Simulation summary

RbAgSnBr4 [P21/m] by r²SCAN+rVV10 -> mean atoms-in-molecules (AIM) charge on Rb 0.85 e, mean atoms-in-molecules (AIM) charge on Ag 0.44 e, mean atoms-in-molecules (AIM) charge on Sn 1.19 e, mean atoms-in-molecules (AIM) charge on Br -0.62 e
Y3Rh2AuZn3 [P-62m] by r²SCAN -> absorption cross section per unit volume of a small sphere in water from 400 to 700 nm 17 μm²/μm³, absorption cross section per unit volume of a small sphere in water from 700 to 1350 nm 4.8 μm²/μm³